Task: estimate the r2SCAN result for NiAg2Ba2O2Se2(103) [I4/mmm, tetragonal] (terminated by a half-occupied layer of OSe2 over BaAg).
Answer: magnetic moment within the atomic spheres of the uppermost Ni atoms 1.37 Bohr magnetons

Task: estimate the r2SCAN result for the (101) surface of tetragonal LaOF [P4/nmm] (ending in OF over La, from the bulk band edges).
Answer: valence band maximum below the vacuum level 6.0 eV

Task: estimate the r2SCAN result for ordered BaZr0.75Ti0.25O3(100) [P4/mmm, tetragonal] (terminated by Ba4O4 over Zr3TiO8, from the bulk band edges).
Answer: electron affinity 1.4 eV

Q: What does r2SCAN+rVV10 with HSE06 band edges give for Cl at the Se position in PdSe2 [P21/c, monoclinic] (remark: further charges may be stable)?
A: The zero-phonon energy for hole capture at a centre of charge -1 is 0.71 eV, the Franck–Condon shift for hole capture at charge -1 is 0.14 eV, the mean phonon energy E_ph for capture of a hole by the -1 charge state is 16 meV, the S (Huang–Rhys, lower bound) for h⁺ capture at q = -1 is 8.9, the classical activation barrier to radiationless hole capture at a centre of charge -1 is 0.58 eV and the photoluminescence peak energy for radiative recombination of a valence-band hole with the defect in charge state -1 is 0.57 eV.

Q: What does r2SCAN+U give for a neutral O vacancy in La4Ni3O10 [Cmce] (site 8f at 0 0.07 0.94, O-rich)?
A: The ΔE_f is 2.0 eV.

Q: What does r2SCAN+rVV10 with HSE06 band edges give for a Cs vacancy in DyCsS4 [P4/nbm, tetragonal] (growth conditions giving the lowest defect formation energy)?
A: The E_form at the VBM (q = 0) is 0.56 eV and the E_form at the VBM (q = -1) is 0.65 eV.

Task: estimate the r2SCAN+rVV10 result for AgTlTe(101) [Pnma, orthorhombic] (terminated by Tl over Tl and Te).
Answer: surface relaxation Δz of the outer Tl atoms (relative to the slab center, outward positive) -0.18 Å

Task: estimate the r2SCAN with HSE06 band edges result for a Si vacancy in pectolite (NaCa2Si3O9H) (crystallographic site 2i, (x, y, z) = (0.15, 0.55, 0.78)).
Answer: trap level E_t − E_v (2+/+) 1.26 eV, trap depth E_c − E_t (2+/+) 5.50 eV, trap level E_t − E_v (+/0) 1.84 eV, trap depth E_c − E_t (+/0) 4.92 eV, trap level E_t − E_v (0/−) 2.49 eV and trap depth E_c − E_t (0/−) 4.27 eV

Task: estimate the r2SCAN result for AgMg3Sr4(100) [P4/mmm, tetragonal] (terminated by a half-occupied layer of Sr over Mg3Ag).
Answer: isotropic surface stress f (tensile positive) 0.4 N/m

Q: What does r2SCAN+U give for a chemically disordered alloy of Co0.75Mg0.25CrO4 [Cmcm, orthorhombic]?
A: The ΔH_mix is 0.1 meV per atom, the regular-solution coefficient of the mixing energy is 0.002 eV per shared site, the net spin magnetization is 0.00 μB/atom, the ρ_calc is 3.86 g/cm^3 and the volume expansion relative to Vegard's rule is -0.1 %.

Task: estimate the r2SCAN result for a chemically disordered alloy of Cu2ZnSi0.375Sn0.625S4 [Pmn21, orthorhombic].
Answer: E_form -0.6 eV atom⁻¹

Task: estimate the r2SCAN+U result for VInZnF6(100) [C2, monoclinic] (terminated by a half-occupied layer of F over a half-occupied layer of F and F, from the bulk band edges).
Answer: valence band maximum below the vacuum level 6.1 eV

Q: What does HSE06 give for Zr_i diffusion in AlLaO3 [R-3c, rhombohedral] (rhombohedral, charge state +4) (remark: In r2SCAN a form with the displaced host atom further from the guest, or the host further rearranged, lies up to 0.5 eV below the lowest compact form)?
A: The migration barrier in all three dimensions is 3.19 eV.

Task: estimate the r2SCAN result for the (001) surface of TiAl2 [I41/amd] (ending in Al over Ti).
Answer: isotropic surface stress f (tensile positive) 2.2 N/m

Q: What does r2SCAN on a learned potential's paths give for O vacancy (V_O) diffusion in ordered Hf0.5Zr0.5O2 [Cmmm, orthorhombic] (ion charge: -2, path: the easiest)?
A: The migration energy ΔE_m is 1.14 eV.

Task: estimate the HSE06 result for ordered ZnSn0.5Si0.5P2(001) [I-4, tetragonal] (terminated by a half-occupied layer of P over ZnSn, from the bulk band edges).
Answer: electron affinity 3.8 eV